Simulation summary

Calculations on LiCu4In (F-43m) with r2SCAN meta-GGA yield a formation energy per atom of -0.11 eV per atom. Calculations on CoTaTiW (No. 216) with PET-OMat-S (machine-learned potential) yield an atomic volume of 15.2 Å³ per atom.